Relaxed structures from a DFT study of a free-standing 0.67 nm thick (100) film of NbP (I41md); 4 atomic layers, with 2.6 N atoms/nm² adsorbed in an ordered layer on the top face

They can include metastable forms, forms that only their symmetry keeps from distorting, and reference structures, such as a clean host or a free molecule. Many lattices were held, and may come from another functional.

A film (1 N, 8 Nb and 8 P atoms), relaxed in PBEsol:
17
Lattice="3.3501 0 0 0 11.4742 0 0 0 20" pbc="T T F"
P 0.038 1.939 7.343
P 1.708 10.288 7.42
Nb 0.034 8.502 7.759
Nb 1.711 5.939 7.906
Nb 0.037 0.024 8.859
Nb 1.716 2.9 8.978
P 0.038 4.822 9.281
P 1.699 7.758 9.404
P 0.043 1.92 10.546
P 1.712 10.718 10.663
Nb 0.033 8.843 10.891
Nb 1.756 5.625 11.199
N 3.293 6.972 11.752
Nb 0.055 0.185 12.193
Nb 1.717 2.598 12.237
P 0.06 4.355 12.694
P 1.032 7.509 12.899

A film (1 N, 8 Nb and 8 P atoms), relaxed in PBEsol:
17
Lattice="3.3501 0 0 0 11.4742 0 0 0 20" pbc="T T F"
P 3.346 1.951 7.484
P 1.671 10.112 7.455
Nb 3.346 8.32 7.891
Nb 1.671 5.812 7.955
Nb 3.346 11.438 8.851
Nb 1.671 2.803 9.221
P 3.346 4.763 9.449
P 1.671 7.572 9.557
P 1.671 10.569 10.511
P 3.346 1.714 10.763
Nb 3.346 8.602 11.119
Nb 1.671 5.653 11.201
Nb 3.346 11.181 12.216
Nb 1.671 2.589 12.364
P 3.346 4.405 12.601
N 1.671 9.502 12.686
P 1.671 7.816 12.981

A film (1 N, 8 Nb and 8 P atoms), relaxed in PBEsol:
17
Lattice="3.3501 0 0 0 11.4742 0 0 0 20" pbc="T T F"
P 3.223 1.853 7.434
P 1.633 10.195 7.516
Nb 3.331 8.387 7.744
Nb 1.572 5.887 7.817
Nb 1.536 2.879 9.018
Nb 3.296 11.41 8.95
P 3.231 4.85 9.294
P 1.679 7.664 9.414
P 3.196 1.885 10.606
P 1.626 10.584 10.745
Nb 0.043 8.628 10.969
Nb 1.461 5.739 11.078
Nb 3.272 0.109 12.228
Nb 1.49 2.672 12.261
P 3.131 4.463 12.467
N 0.84 7.288 12.526
P 2.499 7.878 13.118

A film (1 N, 8 Nb and 8 P atoms), relaxed in PBEsol:
17
Lattice="3.3501 0 0 0 11.4742 0 0 0 20" pbc="T T F"
P 0.037 1.768 7.421
P 1.671 10.278 7.561
Nb 1.735 6.015 7.68
Nb 3.334 8.474 7.746
Nb 1.73 2.885 8.931
P 0.062 4.859 9.097
Nb 0.006 11.419 9.058
P 1.646 7.691 9.407
P 0.059 2.002 10.594
Nb 1.77 5.663 10.858
P 1.668 10.597 10.877
Nb 3.283 8.578 11.022
Nb 1.741 2.731 12.249
Nb 0.017 0.304 12.275
P 0.184 4.726 12.493
P 1.476 7.509 12.631
N 1.286 5.916 13.153

A film (1 N, 8 Nb and 8 P atoms), relaxed in PBEsol:
17
Lattice="3.3501 0 0 0 11.4742 0 0 0 20" pbc="T T F"
P 3.348 1.776 7.5
P 1.673 10.152 7.578
Nb 1.673 5.89 7.744
Nb 3.348 8.351 7.765
Nb 1.673 2.848 9.032
Nb 3.348 11.351 9.031
P 3.348 4.813 9.197
P 1.673 7.592 9.43
P 3.348 1.886 10.658
P 1.673 10.485 10.798
Nb 1.673 5.603 11.022
Nb 3.348 8.515 11.052
Nb 3.348 0.144 12.329
Nb 1.673 2.619 12.51
P 3.348 4.542 12.508
P 1.673 7.473 12.6
N 3.348 1.638 13.513

A film (1 N, 8 Nb and 8 P atoms, net moment 0.4 μB), relaxed in r2SCAN:
17
Lattice="3.3501 0 0 0 11.4742 0 0 0 20" pbc="T T F"
P 3.348 1.79 7.464
P 1.673 10.17 7.515
Nb 1.673 5.88 7.71
Nb 3.348 8.36 7.726
Nb 1.673 2.838 9.016
Nb 3.348 11.368 9.003
P 3.348 4.804 9.19
P 1.673 7.583 9.401
P 3.348 1.881 10.673
P 1.673 10.484 10.799
Nb 1.673 5.609 11.052
Nb 3.348 8.505 11.056
Nb 3.348 0.142 12.348
Nb 1.673 2.604 12.56
P 3.348 4.553 12.568
P 1.673 7.488 12.625
N 3.348 1.621 13.561
